Computed values

| Compound | Case | Functional | Remark | Result |
|---|---|---|---|---|
| amorphous InGaZnO4 of low density (4.75 g/cm³) | O atom (bonded to 2 In and 2 Zn at 1.99 to 2.24 Å), defect-free, quenched sample 7 | r2SCAN with semicore states | such values missed their lab check; a learned potential made the glass; the sign means little, as η is near 1 | electric quadrupole coupling constant C_Q of the O-17 nucleus -1.40 MHz |
| amorphous In-Zn-O with In:Zn = 1:1 | O atom (bonded to 1 In and 3 Zn at 1.88 to 2.25 Å), no defects, quench #4 | r2SCAN with semicore states | such values missed their lab check; a learned potential made the glass | electric quadrupole coupling constant C_Q of the O-17 nucleus -2.01 MHz |
| amorphous multicomponent oxide with In, Ga and Zn cations in a mole ratio of 3:1:2 | O atom (bonded to 2 In and 1 Zn at 1.89 to 2.17 Å), no defects, quench #2 | HSE06 on r2SCAN geometries | such values missed their lab check; a learned potential made the glass | electric quadrupole coupling constant C_Q of the O-17 nucleus 5.19 MHz |
| amorphous In-Ga-Zn oxide (In:Ga:Zn = 3:2:1) | O atom (of a hydroxyl; neighbours Ga at 1.89 Å (which has 3 O), In at 2.13 Å (6 O); H at 1.008 Å; 1.01 Å from the defect) at an O vacancy holding two H (charge +2; as one H on metal and a hydroxyl; the missing O was bonded to 2 In, 1 Ga and 1 Zn; nearest metals Ga at 1.9 Å, Zn at 2.4 Å, In at 2.7 Å, In at 3.0 Å and In at 3.7 Å) | HSE06 on r2SCAN geometries | such values missed their lab check; a learned potential made the glass | electric quadrupole coupling constant C_Q of the O-17 nucleus 5.48 MHz; quadrupolar asymmetry 0.59 |
| amorphous multicomponent oxide with In, Ga and Zn cations in a mole ratio of 1:1:2 | O atom (bonded to 1 In, 1 Ga and 1 Zn; 3.62 Å from the defect) at an O vacancy holding one H (charge -1; as H on metal; the missing O was bonded to 2 Ga and 1 Zn; nearest metals In at 1.8 Å, Zn at 2.1 Å, Ga at 2.7 Å, In at 3.0 Å and Ga at 3.1 Å) | r²SCAN | such values missed their lab check; a learned potential made the glass; it may ionize in a larger cell; metals trap two of the electrons, and in HSE06 such forms are almost never as stable as charge +1 | electric quadrupole coupling constant C_Q of the O-17 nucleus 4.58 MHz; quadrupolar asymmetry 0.18 |
| amorphous In-Ga-O with In:Ga = 1:5 | O atom (bonded to 3 Ga at 1.87 to 1.92 Å), no defects, quench #2 | LAK on r2SCAN geometries | such values missed their lab check; a learned potential made the glass | electric quadrupole coupling constant C_Q of the O-17 nucleus 6.65 MHz |
| amorphous multicomponent oxide with In, Ga and Zn cations in a mole ratio of 3:1:1 | O atom (bonded to 2 In and 2 Ga; 2.57 Å from the defect) at an O vacancy (charge +2; the missing O was bonded to 4 In; nearest metals In at 2.4 Å, Ga at 2.4 Å, In at 2.6 Å, In at 2.7 Å and In at 2.7 Å) | HSE06 on r2SCAN geometries | such values missed their lab check; a learned potential made the glass; the structure isn't a minimum in HSE06 | electric quadrupole coupling constant C_Q of the O-17 nucleus 2.73 MHz |
| amorphous Ga-Zn-O with Ga:Zn = 1:2 | O atom (bonded to 2 Ga and 2 Zn at 1.86 to 2.15 Å), no defects, quench #1 | r²SCAN | such values missed their lab check; a learned potential made the glass; the sign means little, as η is near 1 | electric quadrupole coupling constant C_Q of the O-17 nucleus -2.05 MHz; quadrupolar asymmetry 0.90 |